Calculated properties

crystal	symmetry	system	method	result	experiment
sphalerite (ZnS)	-	-	r2SCAN+rVV10	formation enthalpy -1.0 eV/atom	formation enthalpy -206 kJ/mol (sphalerite, 298 K)
orthorhombic Cu2GeO3	Pnma	temperature: 300	Boltzmann equation in PET-MAD, on a structure that the potential relaxed and DFT didn't	ratio of coherences' conductivity κC to total lattice thermal conductivity at 300 K (Boltzmann equation, machine-learned force field) 12.99 %; fraction of the scattering of heat-carrying phonons arising from four-phonon (4ph) processes at 300 K in a Boltzmann transport calculation with a machine learning interatomic potential (MLIP) 14.6 %; cutoff MFP giving half of the total lattice thermal conductivity at 300 K by the BTE with a machine-learned force field 3.5 nm; phonon thermal conductivity along a at 300 K from the BTE with MLIP force constants 4.19 W m-1 K-1; lattice thermal conductivity along the b axis at 300 K from the Boltzmann transport equation with a machine-learning potential 3.22 W m-1 K-1; c-axis lattice thermal conductivity at 300 K from the Boltzmann transport equation with a machine-learned potential 1.56 W m-1 K-1	-